DFT results

Within WC, a neutral H interstitial defect (H_{i}) in bixbyite Y2O3 (40-atom simulation cell) is found to have a net spin magnetic moment per cell of 1 μB and a maximum spin magnetic moment on a single atom of 0.190 μB.
Within GGA-PBE, a neutral Mg vacancy (V_{Mg}) in MgSrSeTe (R3m) (28-atom simulation cell) (remark: doubtful) is found to have a net spin magnetic moment per cell of 0.284 μB and a maximum spin magnetic moment on a single atom of 0.032 μB.
Within GGA-PBEsol, a Se-on-Cl substitution (Se_{Cl}) in H6AlO4Cl (C2/c) (on 1 of 4 sublattice sites) is found to have a net spin magnetic moment per cell of 1 μB and a maximum spin magnetic moment on a single atom of 0.511 μB.
Within DFT-LDA, a neutral H interstitial defect (H_{i}) in Al2ScN3 (P-3m1) (36-atom simulation cell) (remark: doubtful) is found to have a net spin magnetic moment per cell of 0.125 μB and a maximum spin magnetic moment on a single atom of 0.035 μB.
Within GGA-PBEsol, a Cd-on-Ga substitution (Cd_{Ga}) in Ga2S2Te (I41md) (on 1 of 12 sublattice sites) is found to have a net spin magnetic moment per cell of 0.979 μB and a maximum spin magnetic moment on a single atom of 0.168 μB.
Within PBE+D4, a neutral Ca vacancy (V_{Ca}) (6-fold site) in Ca3BN3 (P4/mmm) (28-atom simulation cell) (remark: doubtful) is found to have a net spin magnetic moment per cell of 2 μB.
A N-on-O substitution (N_{O}) (3-fold site) in Al2Rb2As2O7 (Imm2) (x_N = 14.3%) was studied in GGA-PBEsol, where its net spin magnetic moment per cell equals 1 μB and its maximum spin magnetic moment on a single atom equals 0.559 μB.
A N-on-S substitution (N_{S}) (next to 1 S) in Mg3FeS8 (R-3) (x_N = 12.5%) was studied in GGA-PBEsol (remark: doubtful: the moment doesn't fit the electron count, so bands are partly filled on this k-mesh), where its net spin magnetic moment per cell equals 0.770 μB and its maximum spin magnetic moment on a single atom equals 0.331 μB.
A Tl-on-Cd substitution (Tl_{Cd}) (next to 3 S and 1 Te) in ZnMgCd2S3Te (Pm) (on 1 of 8 sublattice sites) was studied in r²SCAN+rVV10, where its net spin magnetic moment per cell equals 0.993 μB and its maximum spin magnetic moment on a single atom equals 0.163 μB.
A Mn-on-Cd substitution (Mn_{Cd}) (site 1 of 5) in Cd5SeTe4 (Cm) (on 1 of 15 sublattice sites) was studied in GGA-PBE, where its net spin magnetic moment per cell equals 5 μB and its maximum spin magnetic moment on a single atom equals 4.756 μB.
A neutral vanadium-on-Mg antisite defect (site 1 of 2) in VGaMg2P4 (I-4) (32-atom simulation cell) was studied in GGA-PBEsol, where its net spin magnetic moment per cell equals 2.926 μB and its maximum spin magnetic moment on a single atom equals 1.382 μB.
A Ge-on-B substitution (Ge_{B}) in Be2CsBO3F2 (R32) (on 1 of 4 sublattice sites) was studied in GGA-PBEsol, where its net spin magnetic moment per cell equals 1 μB and its maximum spin magnetic moment on a single atom equals 0.308 μB.
A Ti-on-Nb substitution (Ti_{Nb}) in D019 Co3Nb (on 1 of 6 sublattice sites) was studied in rVV10, where its net spin magnetic moment per cell equals 0.012 μB and its maximum spin magnetic moment on a single atom equals 0.001 μB.
F substituting for O in TiO2 (P3121) (1 in 18) was studied in PBE+U, where its net spin magnetic moment per cell equals 1 μB and its maximum spin magnetic moment on a single atom equals 0.369 μB.
Within r²SCAN, a Ga-on-Mg substitution (Ga_{Mg}) (next to 1 Se and 3 Te) in Mg3SeTe2 (P63mc) (on 1 of 18 sublattice sites) (remark: doubtful) is found to have a net spin magnetic moment per cell of 0.334 μB and a maximum spin magnetic moment on a single atom of 0.086 μB.
Within DFT-LDA, a N-on-O substitution (N_{O}) (site 2 of 3) in Ti2LaKO6 (P4/mmm) (x_N = 4.17%) is found to have a net spin magnetic moment per cell of 1 μB and a maximum spin magnetic moment on a single atom of 0.364 μB.
Within PBEsol+U, a neutral Fe-on-Cr antisite defect (Fe_{Cr}) in FeCrO3 (R-3) (40-atom simulation cell) is found to have a net spin magnetic moment per cell of 14 μB and a maximum spin magnetic moment on a single atom of 3.836 μB.
A neutral P interstitial in Ga4PAs3 (Amm2) (32-atom cell) was studied in GGA-PBE (remark: doubtful), where its net spin magnetic moment per cell equals 0.330 μB and its maximum spin magnetic moment on a single atom equals 0.046 μB.
A neutral Na vacancy (V_{Na}) (site 1 of 2) in NbBiNa2O6 (R3) (30-atom simulation cell) was studied in GGA-PBEsol (remark: doubtful: the moment doesn't fit the electron count, so bands are partly filled on this k-mesh), where its net spin magnetic moment per cell equals 0.675 μB and its maximum spin magnetic moment on a single atom equals 0.070 μB.
The neutral Bi self-interstitial (Bi_{i}) in FeBiSc2O6 (R3) (40-atom simulation cell) was studied in SCAN, where its net spin magnetic moment per cell equals 17 μB and its maximum spin magnetic moment on a single atom equals 3.950 μB.
A Sb-on-Se substitution (Sb_{Se}) in CdBeSeTe (P3m1) (x_Sb = 11.1%) was studied in r²SCAN, where its net spin magnetic moment per cell equals 0.999 μB and its maximum spin magnetic moment on a single atom equals 0.217 μB.
Within GGA-PBE, a Bi-on-Si substitution (Bi_{Si}) in SnSiO4 (I-4) (on 1 of 5 sublattice sites) is found to have a net spin magnetic moment per cell of 1 μB and a maximum spin magnetic moment on a single atom of 0.156 μB.
A N-on-O substitution (N_{O}) in Al2O3 (R-3) (on 1 of 24 sublattice sites) was studied in DFT-LDA, where its net spin magnetic moment per cell equals 1 μB and its maximum spin magnetic moment on a single atom equals 0.265 μB.
Within r²SCAN+rVV10, a Nb-on-Hf substitution (Nb_{Hf}) in SnHfS3Se (P3m1) (on 1 of 4 sublattice sites) (remark: doubtful) is found to have a net spin magnetic moment per cell of 0.500 μB and a maximum spin magnetic moment on a single atom of 0.410 μB.
Within GGA-PBE, a neutral N vacancy (V_{N}) (site 1 of 2) in phenacite-type Ge3N4 (28-atom simulation cell) (remark: doubtful) is found to have a net spin magnetic moment per cell of 0.480 μB and a maximum spin magnetic moment on a single atom of 0.082 μB.
An Al-on-Ni substitution (Al_{Ni}) in rock-salt NiO (x_Al = 25%) was studied in GGA-PBE (remark: not the ground state; doubtful), where its net spin magnetic moment per cell equals 5.059 μB and its maximum spin magnetic moment on a single atom equals 1.416 μB.
A P-on-S substitution (P_{S}) in a sheet of In6TeSe3S2 (on 1 of 6 sublattice sites) was studied in PBE+D4, where its net spin magnetic moment per cell equals 1 μB and its maximum spin magnetic moment on a single atom equals 0.494 μB.
Within MS2, an O-on-H substitution (O_{H}) (2-fold site) in MgK2H4 (I4/mmm) (12.5% O-doped, under +3.6% (001) epitaxial strain) is found to have a net spin magnetic moment per cell of 1 μB and a maximum spin magnetic moment on a single atom of 0.364 μB.
A neutral Br-on-As antisite in cubic Sr3AsBr3 (Pm-3m) (28-atom cell) was studied in HSEsol (remark: doubtful), where its net spin magnetic moment per cell equals 0.248 μB and its maximum spin magnetic moment on a single atom equals 0.006 μB.
Within HSE, an As-on-Te substitution (As_{Te}) (site 5 of 6) in ZnMgTe2 (P3m1) (x_As = 16.7%) (remark: doubtful) is found to have a net spin magnetic moment per cell of 0.000 μB and a maximum spin magnetic moment on a single atom of 0.000 μB.
A neutral S vacancy (V_{S}) (site 2 of 4) in ZrHf3S8 (P-3m1) (36-atom simulation cell) was studied in r²SCAN (remark: doubtful: the moment doesn't fit the electron count, so bands are partly filled on this k-mesh), where its net spin magnetic moment per cell equals 1.845 μB and its maximum spin magnetic moment on a single atom equals 0.266 μB.
A H-on-O substitution (H_{O}) (next to 3 Mg and 3 Zn) in ZnMg3O4 (R-3m) (on 1 of 16 sublattice sites) was studied in HSEsol (remark: doubtful), where its net spin magnetic moment per cell equals 0.500 μB and its maximum spin magnetic moment on a single atom equals 0.041 μB.